First-principles data

We ran optB88-vdW on L11 AgPd (space group No. 166) and found that its cell volume per atom is 16 Å3/atom.
We ran DFT-r2SCAN on tetragonal AlZr2Mg (space group No. 139) and found that its cell volume per atom is 20 Å3/atom.